Task: estimate the r2SCAN+rVV10 result for the (100) surface of orthorhombic barium gallium antimonide (BaGa$_2$Sb$_2$) [Pnma, No. 62] (Ga-terminated, with Ba beneath, from the bulk band edges).
Answer: ionisation energy 3.5 eV

Task: estimate the r2SCAN meta-GGA result for a neutral Au vacancy in ScAuSi [P-6m2] (Au-rich).
Answer: unrelaxed defect formation energy 2.31 eV and total moment difference (final − initial) 0.0 μB

Task: estimate the r2SCAN meta-GGA result for the (001) surface of monoclinic zirconium nickel phosphide (Zr$_2$NiP) [P2$_1$/m, No. 11] (Zr-terminated, with P beneath).
Answer: isotropic surface stress f (tensile positive) -1.0 N/m

Q: What does r2SCAN with HSE06 band edges give for C on N's site in ZnAl2GeN4 [I-42m]?
A: The (+2/+1) charge transition level above the VBM is 0.06 eV, the (+2/+1) charge transition level below the CBM is 4.17 eV, the (+1/0) charge transition level above the VBM is 0.63 eV, the donor ionization energy (+1/0) is 3.60 eV, the acceptor ionization energy (0/-1) is 1.90 eV and the (0/-1) charge transition level below the CBM is 2.33 eV.

Q: What does HSE06 hybrid DFT give for monoclinic C$_9$H$_{10}$AgNO$_2$(001) surface [P2$_1$, No. 4] (H-terminated, with H (out of CH), C (out of CH), H, C, C and CH beneath, from the bulk band edges)?
A: The ionisation energy is 5.9 eV.

Task: estimate the r2SCAN+rVV10 with HSE06 band edges result for H in an interstitial position (H$_\text{i}$) in monoclinic arsenic selenide (at the chemical potential limit most favorable to the defect).
Answer: formation energy (E$_F$ = E$_g$/2) 1.48 eV

Q: What does r2SCAN meta-GGA give for the complex formed by an Al dopant on a Hf site and a Ca dopant on a Hf site (Al$_\text{Hf}$–Ca$_\text{Hf}$) in m-hafnia?
A: The metastable (-2/-3) charge transition level above the VBM is 1.12 eV.

Q: What does r2SCAN+U give for the (10-10) surface of MgZnCoF6 [P-31c] (ending in ZnF2 (out of ZnCoF4) over CoF2 (out of ZnCoF4) and Mg2F4, from the bulk band edges)?
A: The electron affinity (EA) is 2.7 eV.

Task: estimate the r2SCAN with HSE06 band edges result for Eu on Ag's site in BaAg2O2 [I41/amd] (in equilibrium with the phases into which the crystal would decompose) (remark: further charges may be stable).
Answer: formation energy (E$_F$ = E$_g$/2) 3.20 eV

Q: What does HSE06 on a learned potential's paths give for Ba interstitial migration in HfBaSi3O9 [P-6c2, hexagonal] (ion charge: 2, path: the easiest)?
A: The migration energy barrier is 2.69 eV.

Q: What does r2SCAN with HSE06 band edges give for Se on Ga's site in ZnGa2Se4 [P-42m]?
A: The (+1/0) charge transition level above the VBM is 0.83 eV, the donor ionization energy (+1/0) is 1.34 eV, the acceptor ionization energy (0/-1) is 1.27 eV and the (0/-1) charge transition level below the CBM is 0.91 eV.

Q: What does DD-RSH-CAM give for a Mo dopant on a Zr site (Mo$_\text{Zr}$) in tetragonal zirconium dioxide (ZrO$_2$) [P4$_2$/nmc, No. 137]?
A: The (-1/-2) charge transition level above the VBM is 5.96 eV and the (-1/-2) charge transition level below the CBM is 0.70 eV.